DFT results

Task: estimate the HSE06-D3(BJ)//r2SCAN+rVV10 with a ωB97M-V cluster correction result for the reaction H(g) + Cl* → HCl(g) (abstraction by a radical) at a surface Si atom on Cl-covered Si(111) (1.15 nm² cell) (remark: not checked against measurements).
Answer: binding energy before reaction (negative if bound) 0.01 eV, reaction energy ΔE, separated reactants → separated products -0.33 eV, ΔE_rxn from the separated reactants to the adsorbed products, prior to desorption -0.59 eV and energy of desorption of the gaseous product 0.27 eV